Calculated properties

PBEsol predicts that Si: silicon with 1 Ge and 1 P added, and 3 Si removed, in charge state −2, structure 490dc4 has an energy from the start of -0.52 eV.